Calculations on Cl substituting for O in monoclinic IrK4O4 (C2/m, No. 12) (1 in 16) with PBEsol (remark: doubtful: the cell isn't fully relaxed) yield a net spin moment of the cell of 10.95 μB and a largest spin moment on one atom of 1.275 μB. Calculations on Pt substituting for Sc in wolframite-type scandium orthotantalate (12.5% Pt) with r2SCAN yield a net spin moment of the cell of 1 μB and a largest spin moment on one atom of 0.566 μB.